Simulation summary

When cubic TaC(110) surface (7.9 Å thick film) is calculated with PBE, the surface energy γ is 3.26 J m⁻². Measurements on TaC (phase not stated) find a mean surface energy of 1.29 J/m² (1373 K).

When In₂GaSb₂As(010) surface [No. 44] (13.3 Å thick film) is calculated with PBEsol, the surface energy γ is 0.47 J m⁻².

We ran rigid-ion Morse (force field) on tetragonal GeO₂(100) surface (8.9 Å thick film) and found that its surface energy γ is 2.10 J m⁻².

When In₂AlAsSb₂(11-20) surface [No. 156] (4.5 Å thick film) is calculated with PET-MAD-S 1.6+D3(BJ) (machine-learned potential), the surface energy γ is 0.56 J m⁻².

When chalcopyrite CuInTe₂(110) surface (8.7 Å thick film) is calculated with PBE (remark: doubtful: it includes the strain energy of another functional's geometry), the surface energy γ is 0.26 J m⁻².

When GaAlAsSb(11-20) surface [No. 156] (8.4 Å thick film) is calculated with LDA (remark: doubtful: it includes the strain energy of another functional's geometry), the surface energy γ is 0.63 J m⁻².

When the (11-20) surface of Ba2PtAuAs2 [P-6m2] (6.7 Å film) is calculated with PBE, the surface energy γ is 0.67 J m⁻².

We ran BLYP on MgCdZnO₃(100) surface [No. 11] (5.5 Å thick film) (remark: doubtful: it includes the strain energy of another functional's geometry) and found that its surface energy γ is 1.57 J m⁻².

We ran r2SCAN on hcp Ni(0001) surface [No. 194] (18.1 Å thick film) (remark: doubtful: it includes the strain energy of another functional's geometry) and found that its surface energy γ is 2.02 J m⁻². Experimentally, Ni (Fm-3m) has a mean surface energy of 1.9 J/m² (at high temperature, weighted wire creep).

We ran PBEsol+D3(BJ) on LiAg₂Cd(110) surface [No. 225] (6.9 Å thick film) (remark: doubtful: it includes the strain energy of another functional's geometry) and found that its surface energy γ is 1.40 J m⁻².

We ran LDA on KYS₂(11-20) surface [No. 166] (10.1 Å thick film) (remark: doubtful: it includes the strain energy of another functional's geometry) and found that its surface energy γ is 0.85 J m⁻².

When NbMo₅(010) surface [No. 65] (20.0 Å thick film) is calculated with PBEsol (remark: doubtful: it includes the strain energy of another functional's geometry), the surface energy γ is 3.12 J m⁻².

We ran PBEsol on monoclinic NaOH(010) surface (10.1 Å thick film) and found that its surface energy γ is 0.41 J m⁻².

When fluorite-type Al₂Cu(110) surface [No. 225] (10.1 Å thick film) is calculated with PBEsol, the surface energy γ is 1.42 J m⁻².

We ran PBEsol on SnSiO₄(010) surface [No. 65] (12.9 Å thick film) and found that its surface energy γ is 1.23 J m⁻².

We ran RPBE on AuCu I(110) surface (6.0 Å thick film) (remark: doubtful: it includes the strain energy of another functional's geometry) and found that its surface energy γ is 1.19 J m⁻².

We ran PW91 on the (110) surface of Ti2GaAl [Pmmm] (11.6 Å film) (remark: doubtful: it includes the strain energy of another functional's geometry) and found that its surface energy γ is 1.60 J m⁻².

We ran PET-MAD-S 1.6 (machine-learned potential) on the (001) surface of rock-salt HfC [Fm-3m] (11.5 Å film) and found that its surface energy γ is 1.82 J m⁻². Measurements on HfC (phase not stated) find a mean surface energy of 2.13 J/m² (1723 K, multiphase equilibrium).

When Mg₂Cd₂Se₃Te(11-20) surface [No. 156] (8.8 Å thick film) is calculated with RPBE (remark: doubtful: it includes the strain energy of another functional's geometry), the surface energy γ is 0.22 J m⁻².

When the (0001) surface of Ge [P63/mmc] (12.0 Å film) is calculated with PET-MAD-S 1.6 (machine-learned potential), the surface energy γ is 0.37 J m⁻². In experiments on Ge (Fd-3m), the surface energy is 1.06 J/m² ({111} implied).

When RhCo(11-20) surface [No. 187] (6.6 Å thick film) is calculated with PBE, the surface energy γ is 2.29 J m⁻².

When the (001) surface of galena (PbS) [Fm-3m] (9.0 Å film) is calculated with r2SCAN (remark: doubtful: it includes the strain energy of another functional's geometry), the surface energy γ is 0.32 J m⁻².

When HfZrO₄(100) surface [No. 119] (8.0 Å thick film) is calculated with PET-OMAD-S (machine-learned potential), the surface energy γ is 1.03 J m⁻².

When YScIn₂N₄(010) surface [No. 12] (6.7 Å thick film) is calculated with PBEsol, the surface energy γ is 2.00 J m⁻².